At the optB88-vdW level, IrSiTi (Pnma) shows a D(E) averaged from about 0.4 eV below to about 0.4 eV above E$_F$ of 0.655 states/eV per atom.
According to r²SCAN+rVV10, BaNb4O6 (P4/mmm) has a D(E) averaged from about 0.4 eV below to about 0.4 eV above E$_F$ of 0.231 states/eV per atom.
According to DFT-PBEsol, LuMn$_6$Se$_8$ (Fm$\bar{3}$m) (+1% uniaxial strain along [111]) (remark: not the ground state) has a D(E) averaged from about 0.4 eV below to about 0.4 eV above E$_F$ of 0.894 states/eV per atom, a spin polarization ratio near the Fermi energy of -63.93 %, a largest atomic spin magnetic moment of 3.924 Bohr magnetons, an elastic strain energy of 0.163 meV per atom and a uniaxial stress σ (positive in tension) of 0.221 GPa.
According to DFT-PBEsol, Al$_6$Cu$_3$PtRu$_2$ (P4/mmm) has a D(E) averaged from about 0.4 eV below to about 0.4 eV above E$_F$ of 0.284 states/eV per atom, a VRH shear modulus G of 71.39 GPa, a polycrystalline Young's modulus (Hill) of 187.5 GPa, a single-crystal elastic constant C11 of 230.4 GPa, a single-crystal elastic constant C12 of 129.2 GPa and a single-crystal elastic constant C13 of 144.5 GPa.
According to r²SCAN+rVV10, LiNi$_2$ (Imma) has a D(E) averaged from about 0.4 eV below to about 0.4 eV above E$_F$ of 0.720 states/eV per atom, a spin polarization ratio near the Fermi energy of -62.35 % and a largest atomic spin magnetic moment of 0.629 Bohr magnetons.
According to TM, Au$_2$P$_4$Pb$_3$Zn$_2$ (P$\bar{3}$m1) has a D(E) averaged from about 0.4 eV below to about 0.4 eV above E$_F$ of 0.175 states/eV per atom.
At the DFT-r2SCAN level, Al2W2O7 (C2/m) shows a D(E) averaged from about 0.4 eV below to about 0.4 eV above E$_F$ of 0.250 states/eV per atom.
According to DFT-PBEsol, CoNi$_3$Si$_4$ (Pmc2$_1$) (-1.5% biaxial strain in the (001) plane) has a D(E) averaged from about 0.4 eV below to about 0.4 eV above E$_F$ of 0.282 states/eV per atom and a direction-averaged in-plane stress σ$_{ip}$ (positive for tension) of -4.261 GPa.
At the DFT-PBEsol level, CrNiPdPt (P2/m) shows a D(E) averaged from about 0.4 eV below to about 0.4 eV above E$_F$ of 1.241 states/eV per atom and a largest atomic spin magnetic moment of 2.814 Bohr magnetons.
According to DFT-r2SCAN, PbPt$_6$Ta (Cmmm) (Cmmm order) has a D(E) averaged from about 0.4 eV below to about 0.4 eV above E$_F$ of 0.560 states/eV per atom and a total energy with respect to the P4/mmm-ordered phase of 58.35 meV per atom.
According to DFT-PBEsol, Nb5Si3 (I4/mcm) (+3% uniaxial strain along [100], other dimensions held) has a D(E) averaged from about 0.4 eV below to about 0.4 eV above E$_F$ of 0.447 states/eV per atom, an elastic strain energy of 16.72 meV per atom and a uniaxial stress σ (positive in tension) of 10.88 GPa.
At the DFT-PBEsol level, As$_6$Ga$_2$InSb$_3$ (P3m1) shows a D(E) averaged from about 0.4 eV below to about 0.4 eV above E$_F$ of 0.332 states/eV per atom.
According to DFT-r2SCAN, BiPd$_2$Y (P4/mmm) (P4/mmm order with 67% unlike pairs) (remark: doubtful) has a D(E) averaged from about 0.4 eV below to about 0.4 eV above E$_F$ of 0.478 states/eV per atom.
According to DFT-r2SCAN, Fe$_2$MnNi$_7$Pd$_2$ (Pmm2) (+3% biaxial strain in the (001) plane) has a D(E) averaged from about 0.4 eV below to about 0.4 eV above E$_F$ of 0.586 states/eV per atom, a spin polarization ratio near the Fermi energy of -52.10 % and a largest atomic spin magnetic moment of 3.743 Bohr magnetons.
According to DFT-r2SCAN, CrN$_2$Zr (P$\bar{6}$) has a D(E) averaged from about 0.4 eV below to about 0.4 eV above E$_F$ of 0.452 states/eV per atom.
According to DFT-r2SCAN, Al$_4$Cr (I4/m) (no spin) has a D(E) averaged from about 0.4 eV below to about 0.4 eV above E$_F$ of 0.482 states/eV per atom and an E − E(FM start) of 256.4 meV per Cr atom.
At the DFT (LDA) level, AgAl$_3$Au$_2$In (Amm2) shows a D(E) averaged from about 0.4 eV below to about 0.4 eV above E$_F$ of 0.382 states/eV per atom.
At the DFT (LDA) level, NpSi2 (C2/c) (+4.5% biaxial strain in the (001) plane) shows a D(E) averaged from about 0.4 eV below to about 0.4 eV above E$_F$ of 2.055 states/eV per atom.
At the r²SCAN+D3(BJ) level, Hf3Zr2TiPd6 (Cmm2) shows a D(E) averaged from about 0.4 eV below to about 0.4 eV above E$_F$ of 0.862 states/eV per atom.
At the DFT-r2SCAN level, GeC2P4 (Pn-3m) shows a D(E) averaged from about 0.4 eV below to about 0.4 eV above E$_F$ of 0.902 states/eV per atom.
According to rMS-RPBEl, C$_3$SiTi$_8$ (R$\bar{3}$m) has a D(E) averaged from about 0.4 eV below to about 0.4 eV above E$_F$ of 0.694 states/eV per atom.
According to DFT-PBEsol, CrSbTi (Pnma) (on the lattice of ZrCrSb) has a D(E) averaged from about 0.4 eV below to about 0.4 eV above E$_F$ of 0.916 states/eV per atom and a largest atomic spin magnetic moment of 2.549 Bohr magnetons.
According to r²SCAN+rVV10, FeSi$_5$ (I4/mcm) (-3% biaxial strain in the (001) plane) has a D(E) averaged from about 0.4 eV below to about 0.4 eV above E$_F$ of 0.457 states/eV per atom, an elastic strain energy of 25.93 meV per atom and a direction-averaged in-plane stress σ$_{ip}$ (positive for tension) of -11.29 GPa.
According to GAM, Co9ZnGa2 (P4/mmm) (at 12 GPa) has a D(E) averaged from about 0.4 eV below to about 0.4 eV above E$_F$ of 1.401 states/eV per atom, a spin polarization ratio near the Fermi energy of -83.07 % and a largest atomic spin magnetic moment of 1.671 Bohr magnetons.
According to DFT-PBEsol, Ba$_4$Ge$_9$Sn$_3$ (Cm) (-1.6% uniaxial strain along [001]) has a D(E) averaged from about 0.4 eV below to about 0.4 eV above E$_F$ of 0.428 states/eV per atom, an elastic strain energy of 1.512 meV per atom and a uniaxial stress σ (positive in tension) of -1.251 GPa.
According to DFT-HSE06, Al$_{10}$Co$_3$NiTi$_2$ (Amm2) (-1.6% uniaxial strain along [010]) has a D(E) averaged from about 0.4 eV below to about 0.4 eV above E$_F$ of 0.277 states/eV per atom, an elastic strain energy of 3.186 meV per atom and a uniaxial stress σ (positive in tension) of -4.825 GPa.
According to r²SCAN+D3(BJ), S$_4$TaV (C2/m) has a D(E) averaged from about 0.4 eV below to about 0.4 eV above E$_F$ of 0.257 states/eV per atom, a spin polarization ratio near the Fermi energy of -48.04 % and a largest atomic spin magnetic moment of 1.296 Bohr magnetons.
According to OFR2, AlAsGa$_6$Sb$_6$ (R3m) (at 2 GPa) has a D(E) averaged from about 0.4 eV below to about 0.4 eV above E$_F$ of 0.050 states/eV per atom.
At the r²SCAN+rVV10 level, Co3AgPd2Sb6 (R-3) shows a D(E) averaged from about 0.4 eV below to about 0.4 eV above E$_F$ of 0.581 states/eV per atom.
At the r²SCAN+rVV10 level, Al$_3$As$_2$B$_4$N$_5$ (Imm2) shows a D(E) averaged from about 0.4 eV below to about 0.4 eV above E$_F$ of 0.109 states/eV per atom.
At the DFT (LDA) level, CoMnTi$_6$ (Fmmm) shows a D(E) averaged from about 0.4 eV below to about 0.4 eV above E$_F$ of 1.336 states/eV per atom.
At the DFT-r2SCAN level, alpha-GeTa$_3$ (-1.5% biaxial strain in the (001) plane) shows a D(E) averaged from about 0.4 eV below to about 0.4 eV above E$_F$ of 0.595 states/eV per atom, an elastic strain energy of 9.026 meV per atom and a direction-averaged in-plane stress σ$_{ip}$ (positive for tension) of -5.476 GPa.